Simulation summary

Cu$_3$AgPd$_2$ [P4/mmm] by WC -> V/N 13.4 Å³ per atom